reaction Ru(hfac)2(CO)2* → Ru(hfac)2(CO)* + CO* on Ru(0001) precovered with 3.8 CO per nm², 1.59 nm² cell, hfac: hexafluoroacetylacetonate by RPBE//rev-vdW-DF2 (remark: any barrier to entering the layer is left out) -> transition-state level on the energy profile, with the gas-phase reactant as zero 1.71 eV
HfSiO4 (space group I41/amd), Co on Hf's site, net spin 5 μB at charge 0 and 4 μB at charge -1 by HISS (remark: such values missed their lab check) -> FWHM at 0 K of the luminescence from electron capture by a centre of charge 0 0.62 eV
amorphous Ga-Zn mixed oxide with a molar Ga-to-Zn ratio of 1:2, O atom (bonded to 2 Ga and 1 Zn; 2.85 Å from the defect) at an O vacancy (charge +2; the missing O was bonded to 1 Ga and 2 Zn; nearest metals Zn at 2.3 Å, Zn at 2.6 Å, Ga at 2.9 Å, Zn at 3.1 Å and Zn at 3.1 Å) by r²SCAN (remark: not checked against measurements; a learned potential made the glass; without the cell's charged background, about 0.2 eV higher per unit of positive charge; with the core hole its sign may differ) -> O 1s binding energy shift in the initial-state approximation, relative to the O mean in the pristine film 0.27 eV, ΔE<sub>B</sub>(O 1s, initial state) with respect to the same site in the defect-free cell 0.09 eV
zinc-blende BP, Au dopant on a B site by r2SCAN with HSE06 band edges (remark: spin-orbit coupling matters here, and is left out; less sure for a partly filled d or f shell; a charge may not be stable) -> (2+/+) CTL above the VBM 0.13 eV, (2+/+) CTL below the CBM 1.83 eV
OH-functionalized amorphous InGaZnO<sub>4</sub> (6.9 groups/nm²), reaction O-H* + O-TiCl3* → (O)2TiCl2* + HCl (later ligand exchange; following O-H* + TiCl4 → O-TiCl3* + HCl; the grafted Ti is bonded to one O and one OH of the surface), 1.16 nm² cell by transition-state theory on RPBE//r2SCAN+rVV10 (remark: r2SCAN+rVV10 missed its lab check on barriers; one patch of a glass that a learned potential made) -> base-10 logarithm of the rate constant in s⁻¹ for crossing the activation barrier at 100 °C 11.3, base-10 logarithm of the rate constant in s⁻¹ for crossing the activation barrier at 200 °C 11.6, base-10 logarithm of the rate constant in s⁻¹ for crossing the activation barrier at 300 °C 11.8, base-10 logarithm of the rate constant in s⁻¹ for crossing the activation barrier at 400 °C 11.9
T-phase (P42/nmc) Hf<sub>0.5</sub>Zr<sub>0.5</sub>O<sub>2</sub> (101) film with 6 layers of metal ions and vacuum on both sides, indexed on a 3.6 × 3.6 × 5.2 Å cell, Hf and Zr in alternate planes, with 2 H2O taken up on each face, doped with 2 Gd for Hf and 1 O vacancy per 45 Å² cell, dopants in the second cation layer at the face with the higher vacuum level before doping by LDA on r2SCAN+rVV10 geometries (remark: the same calculation in r2SCAN+rVV10 missed its lab check; includes a lasting rearrangement of the host; includes a move of the O vacancy to the surface) -> dopant segregation energy ΔE<sub>seg</sub> from the slab centre (negative when favoured) -0.026 eV per Gd
Pd<sub>2</sub>Si (space group P-62m, no. 189), Ti dissolved, rich limits set by the pure elements or spontaneous vacancies, ignoring other compounds by r²SCAN (remark: not checked against measurements) -> Pd-rich equilibrium activation enthalpy of interstitial diffusion, with its most stable site as the zero of energy 4.04 eV, Si-rich equilibrium activation enthalpy of interstitial diffusion, with its most stable site as the zero of energy 3.47 eV
hexagonal GeO<sub>2</sub>, vacancy–H defect pair (V<sub>Ge</sub>–H<sub>i</sub>), charge -1, C1 symmetry, local vibrational mode: the 3rd highest of 5, mostly of atoms other than the defect's H and O, in a phonon gap by r²SCAN (remark: its lab check passed, but had no case like this) -> harmonic vibrational frequency 792 1/cm, harmonic wavenumber for a supercell of 72 lattice sites with single-k-point sampling 792 1/cm, harmonic vibrational frequency with ¹⁸O substituted for ¹⁶O at an O site 1.02 Å from the defect H atom 758 1/cm
amorphous In-Zn mixed oxide with a molar In-to-Zn ratio of 1:5, O atom (neighbours Zn at 1.96 Å (which has 4 O), Zn at 1.97 Å (4 O), In at 2.18 Å (6 O), Zn at 2.35 Å (5 O)), defect-free, quenched sample 6, 1 eV broadening, energy scale calibrated to ZnO's measured peak by r2SCAN with a full core hole (remark: not checked against measurements; a learned potential made the glass) -> peak absorption cross section at the oxygen K edge (1st peak out of 3) 0.92 Mb, O K-edge absorption cross section at the 2nd of 3 peaks 0.97 Mb, O K-edge NEXAFS cross section at the 3rd of 3 maxima 0.53 Mb
m-ZrO<sub>2</sub>, Cd dopant on a Zr site, net spin 2 μB at charge +2 and 1 μB at charge +1 by HSE06 (remark: the same atoms are lower as another defect; such values missed their lab check) -> effective vibrational quantum ħΩ at charge +2 along the generalized coordinate Q between charge states +2 and +1 30 meV, energy released on relaxing charge state +1 from the equilibrium geometry of charge state +2 to its own 1.17 eV, S<sub>HR</sub> in charge state +1, from the geometry of charge state +2 29, effective vibrational quantum ħΩ at charge +1 along the generalized coordinate Q between charge states +2 and +1 35 meV
gaseous Zn(NHMe)2, name: bis(methylamido)zinc by binary-encounter-Bethe (BEB) theory on G0W0 levels//ωB97X-D3(BJ) (remark: not checked against measurements) -> position of the maximum in the electron ionisation cross-section 82 eV
bixbyite In<sub>2</sub>O<sub>3</sub> (space group Ia-3, no. 206), Si dopant on an O site, charge +4, Si relaxed off the site, like an interstitial beside a vacancy by r²SCAN -> d(Si–O) for the nearest O atom among the neighbours of Si and of its original site 1.61 angstrom, Si–O bond-stretching force constant (closest O atom among the neighbours of Si and of its original site) 27.6 eV/Å², 2nd shortest Si–O distance, counting neighbors of Si and of its unrelaxed position 1.62 angstrom, spring constant for stretching between silicon and the 2nd closest oxygen atom adjacent to it or to its initial position 25.5 eV/Å², d(Si–O) for the 3rd closest O neighboring Si or its starting site 1.64 angstrom, longitudinal spring constant between silicon and its 3rd nearest oxygen atom among the neighbors of its relaxed and initial positions 23.5 eV/Å²